{"formula": "Li₃Pd₄Te", "sg": "Im-3m", "xc": "r2SCAN+rVV10", "density [g/cm³]": 8.16, "cohesive energy [eV/atom]": 3.62, "states at Fermi level [per eV per atom]": 0.424}
{"formula": "FeB-type ZrGe", "xc": "r²SCAN", "density [g/cm³]": 7.23, "energy above competing phases [meV/atom]": -27, "cohesive energy [eV/atom]": 5.66, "states at Fermi level [per eV per atom]": 0.17}
{"formula": "ThZrSb", "sg": "I4/mmm", "xc": "r2SCAN+rVV10", "density [g/cm³]": 9.14, "energy above competing phases [meV/atom]": -51, "cohesive energy [eV/atom]": 5.80, "states at Fermi level [per eV per atom]": 0.73}
{"formula": "ZrGe₂O₆", "sg": "P4₂/mnm", "xc": "r²SCAN", "density [g/cm³]": 5.85, "energy above competing phases [meV/atom]": 124, "cohesive energy [eV/atom]": 5.74}